crystal  method  energy per unit interface area [J/m2]
α-FeSi₂/Si(110) metal-semiconductor junction, with Pt segregated at the interface  DFT-r2SCAN  0.74